[r²SCAN+SOC] CaMgIn [P4/nmm], (001) surface, 16.4 Å film (remark: doubtful: it includes the strain energy of another functional's geometry): specific surface energy = 0.5 J/m2
[DFT-r2SCAN] Li5NBr2 [Immm], (010) face, film thickness 14.9 Å (remark: doubtful: it includes the strain energy of another functional's geometry): specific surface energy = 0.4 J/m2